Computed values

| crystal | case | functional | remark | largest energy transferred to a single slab atom [eV] |
|---|---|---|---|---|
| monolayer of MoS2 | one impact of a neutral 25 eV Ne atom, incident along the normal, on a line that passes 1.44 Å from S at the top and 1.89 Å from S at the top, slab at 0 K | RPBE molecular dynamics | not checked against measurements; one trajectory, not a mean | 2.37 |